Simulation summary

Within DFT-r2SCAN, an isolated sheet of IrSF (remark: doubtful) is found to have an ionization potential of 6.0 eV.
Within DFT-r2SCAN, the (101) tetragonal FeSn$_{4}$ surface in P4/mcc, no. 124 (film 4.2 angstroms in thickness) (remark: doubtful: it includes the strain energy of another functional's geometry) is found to have a γ$_{surf}$ of 0.4 J/m^2.
A neutral Se vacancy in BaCu2GeS3Se in P1 (32-atom cell, from the pure elements) was studied in DFT-PBEsol, where its defect formation energy equals 1.5 eV.
the (110) orthorhombic Ba$_{6}$Mg$_{2}$In surface in Fmmm, no. 69 (film 11.2 angstroms in thickness) was studied in vdW-DF3-opt1, where its workfunction equals 2.6 eV.